| crystal | space group | system | method | computed minimum direct energy gap [eV] |
|---|---|---|---|---|
| rhombohedral ordered Cd<sub>0.5</sub>Zn<sub>0.5</sub>S | R3m, #160 | (11-20)-oriented surface, 6.0 Å film | PBE+D3(BJ) | 2.016 |